Formula	Symmetry	System	Theory	Remark	Result
silver permanganate	#14	chromium substitutional on manganese (Cr_Mn)	r2SCAN with HSE06 band edges	-	transition level above valence band (0/-1) 0.20 eV; transition level below conduction band (0/-1) 1.23 eV
amorphous Al3O3N	-	interstitial Cu, mean over sites	r2SCAN	the same calculation in HSE06 failed its lab check in oxides; a learned potential made the glass	transition level above valence band (+2/+1) 0.24 eV; transition level above valence band (+1/0) 3.15 eV; transition level above valence band (0/-1) 2.82 eV; transition level above valence band (+1/-1) 2.98 eV
SrZn2As2	#164	oxygen substitutional on arsenic (O_As)	HSE06	-	transition level above valence band (+1/-1) 0.61 eV; transition level below conduction band (+1/-1) 0.54 eV; transition level above valence band (-1/-2) 1.06 eV; transition level below conduction band (-1/-2) 0.09 eV
Ga4GeSb2Te	I-42m	interstitial H	HSE06	-	transition level above valence band (+1/-1) 0.52 eV; transition level below conduction band (+1/-1) 0.39 eV
PbCl2-type barium fluoride	-	fluorine self-interstitial (F_i)	HSE06	-	transition level above valence band (+1/0) 0.77 eV
ZnGaON	#29	vacant nitrogen site (Va_N)	DD-RSH-CAM	further charges may be stable	transition level above valence band (+3/+1) 1.21 eV; transition level below conduction band (+3/+1) 2.21 eV; transition level above valence band (+1/0) 3.39 eV; transition level below conduction band (+1/0) 0.03 eV
anatase TiO₂	I4₁/amd, no. 141	K-for-Ti substitution	r2SCAN with HSE06 band edges	-	transition level above valence band (+3/+2) 0.83 eV; transition level below conduction band (+3/+2) 2.80 eV; transition level above valence band (-1/-3) 1.93 eV; transition level below conduction band (-1/-3) 1.71 eV
La3GaO6	#36	gallium self-interstitial (Ga_i)	r2SCAN with HSE06 band edges	-	transition level above valence band (+1/0) 4.00 eV; transition level below conduction band (+1/0) 1.48 eV; transition level above valence band (0/-1) 4.01 eV; transition level below conduction band (0/-1) 1.47 eV
Tb3Cu3Sb4	#220	carbon substitutional on antimony (C_Sb)	HSE06	further charges may be stable; 4f levels left out	transition level above valence band (0/-1) 0.29 eV; transition level below conduction band (0/-1) 0.29 eV
La3SbO3	#12	vacant antimony site (Va_Sb)	DD-RSH-CAM	-	transition level above valence band (+3/+2) 0.04 eV; transition level below conduction band (+3/+2) 1.37 eV
AlSnSbO6	#163	niobium substitutional on tin (Nb_Sn)	r2SCAN with HSE06 band edges	further charges may be stable	transition level above valence band (+1/0) 3.18 eV; transition level below conduction band (+1/0) 0.38 eV
marcasite iron ditelluride	-	fluorine substitutional on tellurium (F_Te)	HSE06	-	transition level above valence band (0/-2) 0.72 eV; transition level below conduction band (0/-2) 0.37 eV
Cd4Te3Se	#160	vacant cadmium site (Va_Cd), site 3a at 0 0 0.49	HSE06	-	transition level above valence band (+2/0) 0.09 eV
Cu2TiTe3	#12	copper antisite on the titanium site (Cu_Ti)	HSE06	further charges may be stable	transition level above valence band (-2/-3) 0.38 eV; transition level below conduction band (-2/-3) 0.02 eV
antiperovskite Sr3SnO	-	tin self-interstitial (Sn_i)	HSE06	further charges may be stable	transition level above valence band (-1/-2) 0.10 eV; transition level below conduction band (-1/-2) 0.06 eV
CaSn2F6	#2	oxygen substitutional on fluorine (O_F), site 2i at 0.41 0.94 0.11	r2SCAN+rVV10 with HSE06 band edges	-	transition level above valence band (+3/+2) 0.31 eV; transition level above valence band (+2/+1) 0.35 eV
Sr2GaNbO6	#87	niobium antisite on the gallium site (Nb_Ga)	r2SCAN with HSE06 band edges	further charges may be stable	transition level above valence band (+2/+1) 3.99 eV; transition level below conduction band (+2/+1) 0.97 eV; transition level above valence band (+1/0) 4.11 eV; transition level below conduction band (+1/0) 0.85 eV; transition level above valence band (0/-1) 4.25 eV; transition level below conduction band (0/-1) 0.71 eV
stannite Ag2CdGeSe4	-	vacant selenium site (Va_Se)	HSE06	-	transition level above valence band (+2/0) 0.22 eV; transition level below conduction band (+2/0) 0.66 eV
wurtzite-stannite copper zinc germanium sulfide	-	chromium substitutional on zinc (Cr_Zn)	DD-RSH-CAM	-	transition level above valence band (0/-1) 2.21 eV; transition level below conduction band (0/-1) 0.10 eV
YAM	#14	yttrium self-interstitial (Y_i)	r2SCAN with HSE06 band edges	-	transition level above valence band (-1/-3) 6.12 eV; transition level below conduction band (-1/-3) 0.01 eV
chalcopyrite cadmium germanium arsenide	-	oxygen substitutional on arsenic (O_As)	HSE06	further charges may be stable	transition level above valence band (+1/-1) 0.46 eV; transition level below conduction band (+1/-1) 0.06 eV
Ba4Bi2O	I4mm	Bi vacancy, site 2a at 0 0 0.53	DD-RSH-CAM	-	transition level above valence band (+2/+1) 0.64 eV; transition level below conduction band (+2/+1) 0.47 eV; transition level above valence band (+1/0) 1.12 eV; transition level below conduction band (+1/0) 0.00 eV
RbZn(HSeO3)2Cl	#13	vacant hydrogen site (Va_H)	DD-RSH-CAM	-	transition level above valence band (+1/0) 1.92 eV; transition level below conduction band (+1/0) 6.12 eV; transition level above valence band (0/-1) 3.06 eV; transition level below conduction band (0/-1) 4.99 eV
Sr5CaAl2O8F2	Fmm2	Sr vacancy, site 8d at 0.17 0 0.34	DD-RSH-CAM	-	transition level above valence band (-1/-2) 2.25 eV; transition level below conduction band (-1/-2) 5.55 eV
Ba2Y2O5	C2/m	Ba on Y's site	r2SCAN with HSE06 band edges	further charges may be stable	transition level above valence band (0/-1) 1.31 eV; transition level below conduction band (0/-1) 3.04 eV
KZn2(BO3)Cl2	R32	S on Cl's site	HSE06	-	transition level above valence band (+3/+2) 0.09 eV; transition level below conduction band (+3/+2) 5.50 eV; transition level above valence band (+2/+1) 0.45 eV; transition level below conduction band (+2/+1) 5.14 eV; transition level above valence band (+1/0) 1.58 eV; transition level below conduction band (+1/0) 4.01 eV
Sn2TeSe6	#12	antimony substitutional on tin (Sb_Sn)	HSE06	-	transition level above valence band (+1/0) 0.25 eV; transition level below conduction band (+1/0) 0.34 eV; transition level above valence band (0/-1) 0.40 eV; transition level below conduction band (0/-1) 0.20 eV
YSc5N6	#12	nitrogen self-interstitial (N_i)	r2SCAN with HSE06 band edges	further charges may be stable	transition level above valence band (+3/+2) 0.04 eV; transition level below conduction band (+3/+2) 0.91 eV; transition level above valence band (+2/+1) 0.13 eV
SrMgSbF	#129	antimony antisite on the fluorine site (Sb_F)	DD-RSH-CAM	further charges may be stable	transition level above valence band (+2/0) 0.79 eV; transition level below conduction band (+2/0) 1.18 eV; transition level above valence band (0/-1) 1.73 eV; transition level below conduction band (0/-1) 0.24 eV
aluminum selenide	#9	manganese substitutional on aluminum (Mn_Al), site 4a at 0.03 0.25 0.5	r2SCAN+rVV10 with HSE06 band edges	-	transition level above valence band (0/-1) 0.84 eV
zirconium nitride bromide	#166	niobium substitutional on zirconium (Nb_Zr)	r2SCAN+rVV10 with HSE06 band edges	further charges may be stable	transition level above valence band (+1/0) 2.27 eV; transition level below conduction band (+1/0) 0.10 eV
Mg2TeSe	#8	vacant magnesium site (Va_Mg), site 2a at 0.23 0 0.74	HSE06	further charges may be stable	transition level above valence band (+2/0) 0.63 eV; transition level below conduction band (+2/0) 2.39 eV; transition level above valence band (0/-1) 1.07 eV; transition level below conduction band (0/-1) 1.94 eV